As on Ga's site near the interface of Al2O3 on As-terminated In0.5Ga0.5As(001), 2.3 Å into the In0.5Ga0.5As from interface 1, the upper As-terminated (001) face of In0.5Ga0.5As against Al2O3; TASK (remark: one site in one model; shallow levels aren't counted); energetically favoured charge state with E_F at the top of the In0.5Ga0.5As valence band 1 e; charge state with the lowest formation energy for E_F at the CBM of In0.5Ga0.5As 0.00 e